FeZnSe2 [R3m] by HSEsol -> theoretical Eg (direct) 2.70 eV, theoretical energy gap including spin-orbit interaction 2.53 eV, crystal density 5.11 g cm⁻³, ΔE vs. competing phases -17 meV per atom
ZnMg2N2 [I4/mmm] by HSEsol -> theoretical Eg (direct) 3.29 eV, crystal density 3.01 g cm⁻³, ΔE vs. competing phases 10 meV per atom
InCs3SbAs [Ima2] by HSE06 -> theoretical Eg (direct) 1.21 eV, theoretical energy gap including spin-orbit interaction 1.14 eV
SnGeTe2 [P21/m] by strained cells' levels (r2SCAN, without spin-orbit coupling) -> deformation potential Ξ of the conduction band 4.3 eV
PtVF8 [Pmna] by r2SCAN+U+rVV10 -> G-modulus 26 GPa, Young's modulus of elasticity 64 GPa
GaMg2BiO6(10-14) slab [R3] by r²SCAN (remark: may be polar) -> surface energy per unit area 1.39 J m⁻²
Au3Pt9Ba4 [R-3m] by HSE06, intrinsic part, bands filled at 300 K -> spin Hall conductivity σSH from the HSE06 hybrid functional 624 ħ/e S/cm, collinear spin Hall conductivity from HSE06 with spins parallel to the spin current 890 ħ/e S/cm
RuYSi3 [I4mm], spin-orbit: if heavy by isotropic Eliashberg theory in r2SCAN -> superconducting critical temperature Tc from the isotropic Eliashberg equations 3.4 K
IrInAg2O4 [P-31m], temperature: 300, grain: 50 by r²SCAN -> κph ∥ c (300 K, BTE, r2SCAN) 14.83 W/m-K, r2SCAN lattice thermal conductivity for 50 nm grains normalized to the bulk value at 300 K 41 %
Ga4Zn3CuBa16N16(021) slab [P-1] by r2SCAN+rVV10 -> surface energy per unit area 0.57 J m⁻²
TaZr2GaO8 [P-1] by r²SCAN -> B0 200 GPa
DyCa4O5 [R-3m] by r2SCAN, for the best-conducting or the mean polarisation -> photon energy at which the interband ε2 reaches 1 for the best-conducting or the mean polarization 1.19 eV, energy ħω_pl of the lowest plasma resonance (highest-conductivity or mean polarisation) 2.00 eV
scheelite-type lead tungsten oxide(101) slab [I41/a] by r²SCAN -> surface energy per unit area 0.33 J m⁻²
Ta2ZrMg5N8 [P1] by r²SCAN -> crystal density 6.68 g cm⁻³, ΔE vs. competing phases 5 meV per atom, energy of cohesion 5.67 eV atom⁻¹
Ta2O3F3 [R-3m] by r²SCAN -> atomic volume 15.6 Å^3/atom
OF9P [R3] by BSE on r2SCAN -> O K-edge XLD 19.66 Mb, redshift of the first oxygen K-edge peak from the conduction band onset by the Bethe-Salpeter equation 4.3 eV
TaHf3C2N2 [R-3m] by r²SCAN -> crystal density 13.64 g cm⁻³, energy of cohesion 7.91 eV atom⁻¹, electronic density of states at the Fermi level N(EF) 0.26 per eV per atom
Sr2Mg2As3 [C2/m] by HSE06, with r2SCAN's spin-orbit correction -> theoretical photodiode band gap 0.99 eV
Si2TeS3 [C2] by r2SCAN+rVV10 -> ΔEf -0.55 eV atom⁻¹
kotulskite (palladium monotelluride), (21-30) facet by r²SCAN -> surface energy per unit area 0.50 J m⁻²
InScAg2Te4 [I-42m], temperature: 300, bands: hse06, carriers: holes, doping: 19 by r2SCAN's bands fitted to HSE06's (with spin-orbit coupling) -> HSE06 band gap of the underlying bands, including spin–orbit coupling 1.42 eV
CsFeO2 [Fd-3m] by r2SCAN+U -> crystal density 4.71 g cm⁻³, ΔE vs. competing phases 23 meV per atom
divanadium pentoxide (V2O5) [P4] by r2SCAN+rVV10 -> G-modulus 39 GPa, Young's modulus of elasticity 88 GPa
CuAlS2 [Pna21] by PBEsol, with HSE06's band energies -> acoustic-phonon resistivity share ρac/ρ for electrons (nearest 5%) 5 %, electron momentum scattering time 100 fs, mobility of electrons along the most favourable axis, calculated with full matrix elements 790 cm²/Vs, absolute value of the Seebeck coefficient S at n = 10¹⁸ cm⁻³ (n-type, same model) 260 uV/K, HSE06 electron DOS effective mass 0.24 m₀, weighted electron mobility μ(m*_DOS/me)^(3/2) 83 cm²/Vs
CsRb3Hf4Ge3O16 [P1], (1-11) surface by r²SCAN -> surface energy per unit area 0.65 J m⁻²
AlNa3As2 [Ibam], temperature: 300 by HSE06 -> κL,c (300 K, BTE, HSE06) 1.30 W/m-K
L21 GaZrNi2 by r2SCAN, from the Fermi surface -> average plasma frequency 4.27 eV
GeSiB7As7 [Pmm2] by HSE06 -> ΔEf -0.02 eV atom⁻¹
ZnHgCu [Imma] by r2SCAN+rVV10 -> magnetization M 0.00 Bohr magnetons per atom
BeSiSe3 [Cc] by r²SCAN -> atomic volume 22.0 Å^3/atom
Pb2I3Cl [Pmn21], carriers: electrons by HSE06 -> effective mass m* of electrons along the axis of smallest mass from the HSE06 hybrid functional 0.66 m₀, HSE06 electron effective mass along the heaviest direction 2.48 m₀, assured electron density-of-states effective mass (HSE06) 1.43 m₀, HSE06 Fermi surface complexity factor for electrons 1.2, assured electron Fermi-surface complexity factor Nv*K* at the HSE06 level 1.2, smallest HSE06 direct gap between the first and second conduction bands near the band edge 0.04 eV
Sn4LaBa3O12 [Im-3m] by r²SCAN -> crystal density 7.02 g cm⁻³, ΔE vs. competing phases 77 meV per atom, energy of cohesion 5.32 eV atom⁻¹, electronic density of states at the Fermi level N(EF) 0.06 per eV per atom